Simulation summary

## Cl8 K2 Pb1 Pu1 in Pmmm
r2SCAN+rVV10 results
magnitude of the Pu spin magnetic moment with spin-orbit coupling: 3.78 μ_B
net spin magnetic moment including spin–orbit interaction: 3.86 μB per formula unit

## h-BN-type ZnO in P63/mmc
HSE06 results
theoretical direct band gap: 2.80 eV
theoretical band gap including spin-orbit coupling: 2.72 eV
measured: ZnO (P63mc): band gap 3.44 eV (0 K, direct); ZnO (hexagonal, P63mc): band gap 3.3 eV

## Cu2 La1 Zn1 in R-3m
r2SCAN results
cell volume per atom: 19.3 A^3/atom

## Fe4 Mo5 Na1 O20 in P-1
r2SCAN+U results
me* along a: 3.8 mₑ